Mg2ScTi3S8 (R-3m), neutral Sc-on-Ti antisite, 28-atom cell / HSE06 / density of states within about 0.4 eV of the Fermi level 0.361 states/eV per atom
(11$\bar{2}$0) LaNiGe surface (#194), film 4.1 angstroms in thickness / r2SCAN / work function 3.7 eV
L12 zirconium trialuminide / MS2 / density of states within about 0.4 eV of the Fermi level 0.421 states/eV per atom
(11$\bar{2}$0) Rh$_{3}$Sn$_{4}$ surface (#166), film 10.2 angstroms in thickness / r2SCAN / mean distance to the nearest neighbour 2.615 Å / distance between the film's outermost nuclei 8.709 Å / shortest distance between two atoms 2.570 Å
(100) CaRh$_{2}$GeP surface (#107), film 10.1 angstroms in thickness / HSE06 / density of states within about 0.2 eV of the Fermi level 0.347 states/eV per atom
Sc$_{2}$ZrPd (#123), neutral palladium-on-zirconium antisite, 32-atom simulation cell / vdW-DF3-opt2 / density of states within about 0.4 eV of the Fermi level 1.067 states/eV per atom
2H-NbSe2 (P63/mmc), I substituting for Se, 1 in 16 / LDA (remark: doubtful: the cells may differ in a second way, such as a distortion that only some of them made, so their differences needn't come from the stated change) / density of states within about 0.4 eV of the Fermi level 0.617 states/eV per atom
YTa$_{2}$N$_{4}$ (#63), boron at the nitrogen position (next to 3 Ta and 2 Y), 1 of 24 replaced / r2SCAN / substitution energy 3.8 eV
Zr$_{2}$Co$_{6}$B (#225), nickel at the cobalt position, 1 of 24 replaced / r2SCAN+rVV10 (remark: doubtful: it includes the strain energy of another functional's geometry) / substitution energy -0.3 eV
SrYGa$_{4}$ (#119), scandium at the strontium position, 1 of 5 replaced / r2SCAN / substitution energy 0.0 eV
MnCo$_{3}$Fe$_{6}$Ni$_{6}$ (#107) / HSE03 / calculated band gap 0.0 eV
Sr$_{3}$Mg$_{2}$Cu$_{2}$As$_{4}$ (#164), calcium at the magnesium position, 1 of 8 replaced / r2SCAN / substitution energy -0.1 eV
HfPd2Si2 (I4/mmm), (100) surface, 7.8 Å film / sX-LDA / work function 4.8 eV
hafnium disilicide (HfSi$_{2}$) (#180), (0001) face, film 11.3 angstroms in thickness / MS-B86bl / work function 3.4 eV [observed: HfSi2 (Cmcm): work function 4.51 eV (298 K)]
(0001) VRh$_{3}$ surface (#194), film 6.4 angstroms in thickness / r2SCAN+rVV10 / work function 5.1 eV
InGa$_{2}$Al$_{3}$P$_{6}$ (#156), neutral gallium-on-phosphorus antisite (next to 4 Ga), 48-atom cell, chemical potentials of the pure elements / r2SCAN (remark: doubtful) / formation energy 2.5 eV
Cs2NaYbCl6 (Fm-3m) / r2SCAN / density of states within about 0.4 eV of the Fermi level 1.681 states/eV per atom
(010) Co$_{2}$Ni$_{3}$As$_{2}$ surface (#72), film 11.0 angstroms in thickness / PBEsol / net magnetic moment 0.3 μB per atom
Zr$_{2}$PdAl, thin (110)-oriented layer, ≈11 Å thick, Al → In substitution at the outermost Al sites / r2SCAN / density of states within about 0.2 eV of the Fermi level 0.660 states/eV per atom
As$_{2}$PS$_{6}$ (#162) / HSE06+D3(BJ) / calculated band gap 0.0 eV
(100) RhCoP surface (#129), film 14.0 angstroms in thickness / PBEsol / calculated band gap 0.0 eV
Ag$_{2}$MoBr$_{6}$, isolated sheet / r2SCAN / density of states within about 0.4 eV of the Fermi level 0.608 states/eV per atom / spin polarisation near the Fermi level 59.00 % / largest spin moment on one atom 1.954 μB
(010) Ti$_{3}$InN surface (#12), film 8.3 angstroms in thickness / PBEsol / work function 3.9 eV
Au$_{3}$Sn$_{4}$ (#12) / SevenNet-l3i5 (machine-learned potential) (remark: without LO-TO splitting) / highest zone-center phonon frequency 122 cm⁻¹
(100) La$_{2}$Sc$_{2}$Bi$_{2}$P surface (#139), film 4.8 angstroms in thickness / r2SCAN / calculated band gap 0.0 eV
Ca5Pd4Ag (P4/mmm), (101) surface, 6.9 Å film / PBEsol / surface energy 1.2 J/m²
SrPdAuSi$_{2}$ (#119) / PBEsol / formation energy -0.7 eV per atom
CaGe2O5 (P-1), Br substituting for O (site 1 of 5), 1 in 20 / PBEsol / substitution energy 5.0 eV
ordered SnGe$_{0.5}$Si$_{1.5}$N$_{4}$ (#8) / WC / calculated widest gap near the Fermi level 1.783 eV / calculated gap between filled and empty levels 1.783 eV
PdNiP, thin (100)-oriented layer, around 14 Å in thickness, indices relative to the ordered structure's axes, outermost Ni exchanged for Co / r2SCAN / density of states within about 0.2 eV of the Fermi level 0.527 states/eV per atom
Cs$_{4}$MgAsP (#160) / r2SCAN / hole mass (harmonic mean over directions) 1.646 m_e / shear modulus (Hill average) 4.88 GPa / Young's modulus (Hill average) 12.95 GPa / energy of mixing from Cs4MgAs2 and Cs4MgP2 in the R-3m structure 0.635 meV/atom / Poisson's ratio (Hill average) 0.326 / longitudinal speed of sound in a polycrystal 2.398 km/s
Pd$_{2}$Zn$_{5}$ (#127) / HSE06 / density of states within about 0.4 eV of the Fermi level 0.293 states/eV per atom